Calculated properties

LDA gives Sc₃Co₆ZnIn₂ (C2/m) a N(E) within ~0.4 eV of EF of 0.839 states/eV per atom.